Calculated properties

At the DD-r²SCANH with spin-orbit coupling level, ZnGeN2 (P-4m2) shows a DD-r2SCANH minimum direct gap minus fundamental gap of 0.00 eV.
According to r²SCAN, Al2Co7Fe2B8 (Immm) has a ρ_calc of 6.85 g/cm3, an energy relative to competing phases of 18 meV/atom, an E_coh of 5.52 eV atom⁻¹ and a total density of states (TDOS) at EF of 0.28 per eV per atom.
At the r²SCAN level, HfGa (P4/mmm) shows a bulk modulus K of 122 GPa.
According to HSE06, WAlO4 (C2/m) (temperature: 300) has a largest principal value of the lattice thermal conductivity tensor at 300 K (HSE06, phonon BTE) of 47.20 W m-1 K-1, an average lattice thermal conductivity without isotope scattering at 300 K from the Boltzmann transport equation using HSE06 of 33.76 W m-1 K-1, a four-phonon scattering fraction for heat-carrying phonons at 300 K (BTE, HSE06) of 2.5 %, a phonon MFP at 50% of cumulative κL at 300 K from the HSE06 Boltzmann transport equation of 74.6 nm, an a-axis lattice thermal conductivity at 300 K (BTE, HSE06) of 25.54 W m-1 K-1 and a BTE-calculated LTC along the b axis at 300 K using HSE06 of 47.20 W m-1 K-1.
At the r²SCAN level, BeAl2Se4 (Fd-3m) shows a modulus of elasticity in shear of 50 GPa and a modulus of elasticity in tension of 124 GPa.
At the r²SCAN+D4, from the optical spectrum level, AuPtTe4 (P-3m1) (wavelength: 633, thickness: 10) shows an intraband plasma frequency of 4.21 eV.
At the r²SCAN+rVV10 level, VTl5O5 (P1) shows a fraction of the positive contribution to thermal expansion canceled by modes with negative Grüneisen parameters at 300 K (r2SCAN) of 0.00 %.
According to strained cells' stresses (r²SCAN), BiZn2Sb3 (P21/c) has a longitudinal modulus M passed to AMSET of 72 GPa.
At the HSE06 level, SrB2C8 (Ima2) shows a calculated minimum vertical gap between the valence and conduction bands of 0.71 eV, a ρ_calc of 2.42 g/cm3 and an energy relative to competing phases of 22 meV/atom.
According to r²SCAN, Mn9CoZn2N12 (Fmmm) has a ρ_calc of 6.49 g/cm3, an energy relative to competing phases of 49 meV/atom, an E_coh of 4.33 eV atom⁻¹ and a total density of states (TDOS) at EF of 0.18 per eV per atom.
According to GGA-PBEsol, La2SrSi2S2 (R-3m) has a modulus of elasticity in shear of 40 GPa and a modulus of elasticity in tension of 101 GPa.
According to r²SCAN+rVV10, Si2OS3 (P-4n2) has a magnetization M of 0.00 μ_B/atom.
At the r²SCAN level, YSiBrF4 (P21/m) shows a magnetization M of 0.00 μ_B/atom.
According to r²SCAN, LiMo4N5 (R3m) has a bulk modulus K of 252 GPa.
According to r²SCAN+rVV10, SnGeS2 (P21) has a magnetization M of 0.00 μ_B/atom.
At the HSE06+D3 level, GeOF2 (P3121) (remark: relaxed again to an a axis 6% shorter than its try's) shows an ω_max(Γ) in HSE06 without LO-TO splitting of 1041 1/cm, a HSE06 intensity of the strongest IR band as a share of the total IR intensity of 41 %, an IR intensity of the strongest mode (HSE06) of 527 km/mol per formula unit, a total IR intensity per unit volume (HSE06) of 22.70 km/mol per Å³ and a strongest IR-active phonon frequency from the HSE06 hybrid functional of 946 1/cm.